First-principles data

We ran rVV10 on GeBi4Te7 in P-3m1 (under uniaxial strain of -2.25% in the [1-100] direction, other dimensions fixed) and found that its energy relative to the unstrained cell is 4.093 meV/atom and its uniaxial stress, positive in tension is -1.713 GPa.